PtTa (110) [P4/nmm, no. 129], d_slab = 11.8 Å | r2SCAN | mean distance to the nearest neighbour 2.633 Å | distance between the film's outermost nuclei 9.491 Å | shortest distance between two atoms 2.595 Å
Fe2Pt3Ni3 [F222], neutral Ni-on-Pt antisite (next to 4 Fe, 4 Ni and 4 Pt), 32-atom cell, from the pure elements | vdW-DF2 (remark: doubtful: it includes the strain energy of another functional's geometry) | formation energy -0.56 eV
CuK₄RbSb₂ [R3̄m, no. 166] | SevenNet-l3i5 (machine-learned potential) | formation energy -0.38 eV/atom
SrNi2Sb2 [P4/nmm] | r2SCAN | theoretical band gap 0.00 eV
Cs2Sb [Pnma], (110) surface, 8.8 Å film | N12 | electron affinity 1.11 eV
SSiTe [P2₁/c, no. 14], atomically thin sheet, 2L | LDA | electron affinity 3.85 eV
AsC₂Hf₄S (112̄0) [P6̄m2, no. 187], d_slab = 6.7 Å | HSE06 | density of states within about 0.2 eV of the Fermi level 0.262 states/eV per atom
In4GaAs5 [I-4], neutral In vacancy, 40-atom cell, from the pure elements | r2SCAN+D3(BJ) | formation energy 3.95 eV
Sr3In7Ga4 [P-1], neutral Sr-on-In antisite (5-fold site), 28-atom cell, from the pure elements | optB88-vdW (remark: doubtful: it includes the strain energy of another functional's geometry) | formation energy 0.57 eV
Al₂GaHf₃NiPd₂, film, in (010) orientation,, ~12 Å slab cut parallel to {10-10} of the hexagonal parent structure, with Au occupying the outermost Pd sites | HSE12 | theoretical band gap 0.00 eV
AgCa₆Pt₅ (010) [Cmmm, no. 65], d_slab = 7.3 Å | r2SCAN | mean distance to the nearest neighbour 2.946 Å | distance between the film's outermost nuclei 5.167 Å | shortest distance between two atoms 2.871 Å
LaPd2Ga [P63/mmc] | r2SCAN | volume 20.6 Å³/atom
AuNb₅Pd₄ (110) [P4/mmm, no. 123], d_slab = 7.9 Å | r2SCAN | theoretical band gap 0.00 eV
BiBrSe [P3m1, no. 156], atomically thin sheet, 2L | HLE17 (remark: doubtful) | electron affinity 5.53 eV
BeSiSb2 [I-42d], Ga substituting for Si, 1 in 8 | PBEsol | substitution energy -0.28 eV
AgCuPd₄Sc₆ [I4/mmm, no. 139] | PET-MAD-S 1.6 (machine-learned potential) | volume 18.1 Å³/atom
TiAu2Sn [P4/mmm], neutral Ti-on-Au antisite, 32-atom cell, from the pure elements | PBEsol | formation energy -0.41 eV
ordered Cd₀.₇₅Zn₀.₂₅S (112̄0) [R3m, no. 160], d_slab = 8.1 Å | HSE06 | ionization energy 6.64 eV
C₂₁Hf₂Mo₉W₁₀ [P6̄2m, no. 189], distant dopant pair | r2SCAN+SOC (remark: doubtful: it includes the strain energy of another functional's geometry) | interaction energy of the pair (negative for attraction) -0.025 eV
CuSc₄Zr [P4/mmm, no. 123], neutral Sc antisite on the Zr site (Sc_Zr), supercell of 24 atoms | r2SCAN+rVV10 | density of states within about 0.4 eV of the Fermi level 1.257 states/eV per atom
Cu₂MgSe₂ [R3̄m, no. 166] | HSE06 | lattice constant a 3.965 Å | lattice constant c 20.11 Å | density 5.629 g/cm³ | mean distance to the nearest neighbour 2.503 Å | shortest distance between two atoms 2.456 Å
GaMg₂N₄P [Pmn2₁, no. 31], S dopant on a N site (S_N) (site 3 of 3), substitution level 1/16 | PBEsol | substitution energy 2.35 eV
N₄Nb₂WZr [P3m1, no. 156] | PBEsol | lowest optical phonon at the zone centre (negative if imaginary) 90.09 cm⁻¹
Sn2Pt2S5Se3 [P3m1], neutral S-on-Pt antisite (next to 6 S), 36-atom cell | r2SCANh | theoretical widest gap near the Fermi level 1.041 eV | theoretical gap between filled and empty levels 1.041 eV